Simulation summary

r²SCAN run on added boron atom in amorphous Al60Ti40, in one cell, at the highest saddle of the easiest endless path, with nearby atoms Al 2.01, Ti 2.05, Ti 2.17, Al 2.25, Ti 2.31 Å away (remark: a learned potential made the glass) finished: Bader charge on B = -2.25 e, B partial volume (approx.) = 10.1 Å3, change in net moment of the cell on inserting boron = -0.79 Bohr magnetons, displacement of the most displaced host atom (Ti) = 0.55 angstrom
rev-vdW-DF2 run on reaction HfI4(g) + 2 SiH4(g) → HfSi2(s) + 2 H2(g) + 4 HI(g) (remark: this method missed its lab check, putting depositions too far uphill) finished: reaction energy from total electronic energies = 2.84 eV, Gibbs reaction energy at 200 °C, all gases at 1 bar each = 1.01 eV, Gibbs reaction energy at 300 °C, all gases at 1 bar each = 0.68 eV, Gibbs reaction energy at 400 °C, all gases at 1 bar each = 0.34 eV